First-principles data

According to GFN1-xTB (tight binding), B6N5P in #8 has a DOS near EF (about ±0.4 eV) of 0.160 states/eV per atom.
At the PBEsol level, Ta2Cr3NbC6 in #47 (+0.75% uniaxial strain along [010]) (remark: doubtful) shows a DOS near EF (about ±0.4 eV) of 0.532 states/eV per atom.
At the rVV10 level, VSnSe4 in P2/m (-3% uniaxial strain along [010]) shows a DOS near EF (about ±0.4 eV) of 0.549 states/eV per atom, a largest atomic spin magnetic moment of 0.917 μB and a uniaxial tensile stress (negative in compression) of -2.141 GPa.
According to r2SCAN, MgCuO2 in Pm has a DOS near EF (about ±0.4 eV) of 0.468 states/eV per atom, a spin polarisation near the Fermi level of -80.67 % and a largest atomic spin magnetic moment of 0.626 μB.